Compound  Space group  Case  Functional  Result  measured
LaMnCuGe2  I-4m2  (001) surface  DFT-r2SCAN  surface energy 1.24 J/m2  -
Sr$_{2}$TeO$_{5}$  Pnma  without spin polarization  DFT-r2SCAN  mean atomic volume 13.9 A^3/atom  -
TiCa$_{2}$Se$_{4}$  Fd$\bar{3}$m  -  DFT-r2SCAN  net spin moment 0.00 μB per atom  -
Ni$_{5}$HfO$_{10}$B$_{2}$  Pnma  -  r²SCAN+U  E$_{form}$ -2.09 eV/atom  -
Sb2O3  Fd-3m  -  diffusion Monte Carlo on cohesion (with LDA's fixed nodes)  DMC cohesive energy 4.14 eV/atom  Sb2O3 (phase not stated): cohesive energy = 4.14 eV per atom (heats of formation)
InPtSi$_{2}$  P2$_{1}$/c  -  DFT-r2SCAN  mass density 8.32 g/cm³; decomposition energy (negative if stable) 115 meV/atom; cohesive energy 4.64 eV/atom; D(E$_{F}$) 0.26 per eV per atom  -
ZnCdRu$_{2}$Sc$_{4}$  P4/mmm  -  r²SCAN+rVV10  mass density 6.47 g/cm³; decomposition energy (negative if stable) 26 meV/atom; cohesive energy 4.68 eV/atom; D(E$_{F}$) 0.56 per eV per atom  -
t-HfO$_{2}$(102) surface  -  -  DFT-r2SCAN  valence band maximum below the vacuum level 7.21 eV  -
Ca2OsH6  Fm-3m  -  DFT-r2SCAN  E$_{form}$ -0.71 eV/atom  -
InPbTeI  Pmm2  -  r²SCAN+rVV10  rigidity modulus 10 GPa; modulus of elasticity 26 GPa  -
RuY$_{2}$O$_{7}$  P$\bar{1}$  -  r²SCAN+rVV10  calculated electronic band gap 0.79 eV  -
KSbTe$_{2}$  R$\bar{3}$m  -  G₀W₀@r²SCAN (with r²SCAN's spin-orbit coupling added)  calculated lowest direct G₀W₀ quasiparticle gap including SOC 1.55 eV; calculated G₀W₀+SOC gap difference E$_{g}$(direct) − E$_{g}$(fundamental) 0.38 eV  -
Zr$_{3}$O(031) surface  Imma  -  DFT-r2SCAN  surface energy 1.80 J/m2  -
Na4MgTi4Te9  P3m1  -  DFT-r2SCAN  mean atomic volume 27.7 A^3/atom  -
Tc$_{2}$Sc$_{2}$O$_{7}$  Fd$\bar{3}$m  -  DFT-r2SCAN  rigidity modulus 100 GPa; modulus of elasticity 258 GPa  -
NiHgNa$_{4}$O$_{3}$  P4/mmm  -  DFT-r2SCAN  calculated minimum vertical gap between the valence and conduction bands 0.12 eV; calculated band gap in the presence of spin-orbit coupling 0.08 eV  -
Fe$_{6}$Cu$_{8}$Sr$_{2}$O$_{15}$  C2  -  r²SCAN+U  rigidity modulus 23 GPa; modulus of elasticity 63 GPa  -
Nb$_{2}$Ag$_{2}$S$_{5}$  P2$_{1}$/m  -  r²SCAN+rVV10  mass density 5.59 g/cm³; decomposition energy (negative if stable) 17 meV/atom; cohesive energy 4.77 eV/atom; D(E$_{F}$) 0.05 per eV per atom  -
Mn$_{2}$Sr$_{2}$OSe$_{2}$F$_{2}$  I4/mmm  -  DFT-r2SCAN  E$_{form}$ -2.59 eV/atom  -
K2ZnP  R-3m  -  DFT-HSE06  calculated minimum vertical gap between the valence and conduction bands 1.85 eV  -
OsTaC  P3m1  -  DFT-r2SCAN  calculated electronic band gap 0.00 eV  -
Al$_{4}$VTi  I4$_{1}$md  -  DFT-PBEsol  mass density 3.84 g/cm³; decomposition energy (negative if stable) 41 meV/atom; D(E$_{F}$) 0.66 per eV per atom  -
In2Si2O7  C2/m  -  DFT-r2SCAN  rigidity modulus 69 GPa; modulus of elasticity 182 GPa  -
Bi$_{2}$Ra$_{3}$O$_{6}$  Cmcm  without spin polarization  DFT-r2SCAN  E$_{form}$ -2.11 eV/atom  -
CrAgAl2  P-3m1  -  DFT-r2SCAN  mass density 5.30 g/cm³; cohesive energy 3.40 eV/atom; D(E$_{F}$) 0.293 per eV per atom  -
MgBe6C2N2  R3m  -  DFT-HSE06  calculated minimum vertical gap between the valence and conduction bands 2.81 eV  -
Ni3RuSb3  Cc  -  r²SCAN+rVV10  mean atomic volume 16.2 A^3/atom  -
BaCo2O3  Fdd2  -  r²SCANh  site magnetic moment (max.) 2.37 Bohr magnetons; saturation magnetisation μ_0M_s 0.00 T; energy of the lowest non-ferromagnetic order relative to the ferromagnetic state -63 meV per magnetic atom  -
BiCu$_{2}$Pd  Pmmn  -  r²SCAN+rVV10  mean atomic volume 16.3 A^3/atom  -
Cs2RuH8  C2/c  -  DFT-r2SCAN  calculated electronic band gap 3.21 eV  -
Be$_{7}$Mg$_{5}$As$_{8}$  P$\bar{4}$2m  -  r²SCAN+rVV10  bulk modulus K 67 GPa  -
Sr3Au2O4  Pnma  -  DFT-r2SCAN  net spin moment 0.00 μB per atom  -